DFT results

1. BCl<sub>3</sub> adsorbed on the Mo (111) facet: RPBE//rev-vdW-DF2 (remark: the same calculation in rev-vdW-DF2 missed its lab check on binding energies) harmonic Gibbs free energy of adsorption at 10 Pa and 200 °C -0.34 eV, harmonic Gibbs free energy of adsorption at 10 Pa and 300 °C -0.09 eV, harmonic Gibbs free energy of adsorption at 10 Pa and 400 °C 0.14 eV
2. Al(Me-amd)(CH3)2 adsorbed on Ru(0001), Me-amd: N,N'-dimethylacetamidinate: rev-vdW-DF2 (remark: this method missed its lab check on binding energies; a bond is so stretched that an adsorbate may be little more than its pieces; some starts fell apart, so it may be short-lived) harmonic Gibbs free energy of adsorption at 10 Pa and 200 °C -0.98 eV, harmonic Gibbs free energy of adsorption at 10 Pa and 300 °C -0.62 eV, harmonic Gibbs free energy of adsorption at 10 Pa and 400 °C -0.26 eV